DFT results

Crystal, Space group, Case, measured, Theory, Remark, Result
(11-20)-oriented Hg3CdSe2Te2 surface, R3m, slab thickness = 6.7 Å, -, DFT (LDA), -, valence band maximum below the vacuum level 5.29 eV
Bi2O2Se, C2/c, "(001) surface, 11.5 Å film", "Bi2O2Se (I4/mmm): ionisation energy = 5.1 eV (n-type, valence band level)", HISS, -, valence band maximum below the vacuum level 6.92 eV
ZnCaBaS3, Cmcm, "mercury incorporated on the zinc sublattice, on 1 of 6 sublattice sites", -, WC, doubtful: it includes the strain energy of another functional's geometry, substitution energy 1.30 eV
(100)-oriented AgAu2 surface, Cmcm, slab thickness = 10.2 Å, -, DFT-HSE06, -, theoretical electronic band gap 0.00 eV
SnPb7S6Se2, P-1, "copper incorporated on the lead sublattice (next to 5 S and 1 Se), on 1 of 14 sublattice sites", -, DFT-r2SCAN, -, substitution energy 1.46 eV
antimony triselenide, -, "sulfur incorporated on the selenium sublattice (site 1 of 2) in a sheet, on 1 of 18 sublattice sites", -, DFT (LDA), doubtful: the result may have an error that comes from the set-up or the analysis, valence band maximum below the vacuum level 5.07 eV
In2La6N, Fm-3m, -, -, DFT-PBEsol, -, VRH Poisson's ratio 0.235; polycrystalline longitudinal elastic wave velocity vl 3.363 km s⁻¹; vt (polycrystal) 1.978 km s⁻¹; elastic-constant Debye temperature TD 213.6 K
WNb2SiGe, Pmc2_1, -, -, MACE-MPA-0 (machine-learned potential), -, modulus of rigidity (Hill average) 98.48 GPa; isotropic Young's modulus in the Voigt–Reuss–Hill (VRH) scheme 255.8 GPa; highest zone-center phonon frequency of the computed cell 386.4 cm-1; mixing energy relative to Nb2WSi2 and Nb2WGe2 in the P4/mbm structure 8.015 meV/atom; VRH Poisson's ratio 0.299; polycrystalline longitudinal elastic wave velocity vl 5.849 km s⁻¹
MnFe2Ga, Immm, "(010) surface, 8.0 Å film", -, DFT-HSE06, -, N(E) within ~0.2 eV of EF 0.355 states/eV per atom; spin polarization ratio near the Fermi energy -12.96 %; maximum site-projected spin moment 4.115 μB
Al3CuRu2, -, "slab model of the (010) surface, ~12 Å slab cut parallel to {110} of the cubic parent structure, with Ir occupying the outermost Ru sites", -, HISS, -, theoretical electronic band gap 0.00 eV
Ir2VNb4Zr, P-4m2, -, -, MS1, doubtful: it includes the strain energy of another functional's geometry, formation enthalpy -0.45 eV atom⁻¹
AgMg2BaSi, I4mm, -, -, DFT-PBEsol, -, bulk modulus B 48 GPa
InGaSe3, C2/m, -, -, EV93, -, electron band mass 0.19 m_0
TlCl, Fm-3m, "(001) surface, 12.7 Å film", "bulk TlCl (CsCl structure, Pm-3m): band gap = 3.25 eV (4.2 K, indirect, X6+ to R6-)", DFT-r2SCAN, -, theoretical electronic band gap 3.43 eV
VRbOBr4, C2, "neutral native oxygen interstitial, 28 atoms/cell", -, r2SCAN+D3(BJ), -, max. displacement of host atoms 1.059 Å
SnZn2Cu4GeSe8, Amm2, -, -, DFT-PBEsol, -, reflectivity R(λ = 589 nm) 29.04 %; index of refraction at 589 nm 3.135; optical extinction coefficient at a wavelength of 589 nm 0.756; index of refraction at 193 nm 1.974; optical extinction coefficient at a wavelength of 193 nm 2.147
SnGe3O8, Pmmm, "P substituting for O (site 3 of 4), 1 in 32", -, DFT-PBEsol, doubtful, theoretical largest eigenvalue gap in the neighborhood of the Fermi level 0.433 eV
Al2Cr, Cmcm, "gallium incorporated on the aluminum sublattice (next to 8 Al and 6 Cr), on 1 of 32 sublattice sites", -, MACE-MPA-0 (machine-learned potential), -, substitution energy 0.25 eV
Ir2Sc4Si, R-3m, -, -, MACE-MPA-0 (machine-learned potential), without LO-TO splitting, maximum zone-center phonon frequency (no LO-TO splitting) 268 cm-1
(110)-oriented Ga4Ag5 surface, I4/mmm, slab thickness = 21.0 Å, -, DFT-r2SCAN, -, avg. NN distance rNN 2.794 Å; z_max − z_min of the slab's atomic positions 19.29 Å; minimum atomic pair distance r_min 2.760 Å
SrCuF4, I4/mcm, "neutral Sr vacancy, 24-atom cell, from the pure elements", -, AM05, doubtful: it includes the strain energy of another functional's geometry, E_f 10.25 eV
GeSe2, I-42d, "Co substituting for Ge, 1 in 10", -, DFT-PBEsol, -, total spin moment per cell 2.998 μB; maximum site-projected spin moment 1.552 μB
paratellurite (tellurium dioxide), -, "calcium incorporated on the tellurium sublattice, on 1 of 8 sublattice sites", -, DFT-r2SCAN, -, substitution energy -3.82 eV
Al3Ga3P2As4, Pm, -, -, PET-OMat-S+D3(BJ) (machine-learned potential), -, modulus of rigidity (Hill average) 42.28 GPa; isotropic Young's modulus in the Voigt–Reuss–Hill (VRH) scheme 106.7 GPa; VRH Poisson's ratio 0.261; Vickers hardness HV from an empirical formula 6.385 GPa